DFT results

| formula | space group | case | theory | ionization potential [eV] |
|---|---|---|---|---|
| Ba2CuO3 | Immm, no. 71 | (001)-oriented surface | r2SCAN+rVV10 | 2.03 |
| ZnMn3Sc8O16 | P-4m2, no. 115 | (110)-oriented surface | r2SCAN | 4.12 |
| diarsenic tritelluride | P21/c, no. 14 | (010)-oriented surface | r2SCAN+rVV10 | 4.86 |
| CdSn3O7 | P-1, no. 2 | (-121)-oriented surface | r2SCAN | 7.21 |
| K3WS4 | Pnma, no. 62 | (011)-oriented surface | r2SCAN | 3.12 |
| Pb2Ac2O7 | Fd-3m | (110) surface | r2SCAN+rVV10 | 4.25 |
| gadolinium digermanate | Fd-3m, no. 227 | (211)-oriented surface | r2SCAN | 5.66 |
| Ca2PaN3 | C2/m, no. 12 | (10-1)-oriented surface | r2SCAN | 3.27 |
| SrAcAlTiO6 | F-43m | (110) surface | r2SCAN | 6.14 |
| Ba2AuAs | Fm-3m, no. 225 | (111)-oriented surface | r2SCAN | 3.06 |
| BaNbF7 | Pa-3, no. 205 | (110)-oriented surface | r2SCAN | 9.01 |
| magnesium ditantalate | Pbcn, no. 60 | (110)-oriented surface | r2SCAN | 7.96 |
| spessartine (Mn3Al2Si3O12) | - | (110)-oriented surface | r2SCAN | 4.79 |
| RbLiBa2Hg2Se2S2F2 | C2/m, no. 12 | (010)-oriented surface | r2SCAN+rVV10 | 3.07 |
| KLiAgSbSe4 | I-4, no. 82 | (100)-oriented surface | r2SCAN+rVV10 | 5.47 |
| Pb2SF2 | I4/mmm, no. 139 | (001)-oriented surface | r2SCAN+rVV10 | 5.08 |
| SrSnTe2 | P-3m1, no. 164 | (0001)-oriented surface | r2SCAN | 4.76 |
| Li2NiHfO4 | P4122 | (110) surface | r2SCAN+U | 5.36 |
| NaLiHfZr3N6 | P3112 | (2-1-14) surface | r2SCAN | 4.06 |
| Cu2Mo4O13 | P-1, no. 2 | (110)-oriented surface | r2SCAN | 6.56 |
| SrCa2N2 | P-3m1, no. 164 | (0001)-oriented surface | r2SCAN | 2.15 |
| K4Bi3SbO12 | P-1, no. 2 | (111)-oriented surface | r2SCAN | 4.48 |
| Co2AsP3 | P21, no. 4 | (100)-oriented surface, NSP calculation | r2SCAN | 5.20 |
| α-copper(II) metavanadate | P-1, no. 2 | (101)-oriented surface | r2SCAN+U+rVV10 | 8.35 |